Simulation summary

Formula & Space group & Method & Remark & Total magnetic moment per atom [μB/atom] \\
\hline
tetradymite-type Sb2Te2Se & R-3m & r²SCAN+rVV10 & - & 0.00 \\
tetragonal Ba3In2F12 (barium indium fluoride) & P4/mbm & r2SCAN & - & 0.00 \\
monoclinic VSeF2 & P21 & r²SCAN+U+rVV10 & the magnetic order is undecided & 0.00 \\
tetragonal Cu5InSe4 (copper indium selenide) & P-4 & r²SCAN+rVV10 & - & 0.00 \\
tetragonal Li3IrO3 (lithium iridium oxide) & P42/mnm & r2SCAN & - & 0.00 \\
tetragonal Bi2FeTe5 (bismuth iron telluride) & I4/mmm & r²SCAN+rVV10 & - & 0.00 \\
monoclinic Pt2SiAs & P21/m & r2SCAN & - & 0.00 \\
tetragonal Mn4BeAlB4 (manganese beryllium aluminum boride) & I-4m2 & r2SCAN & - & 0.00 \\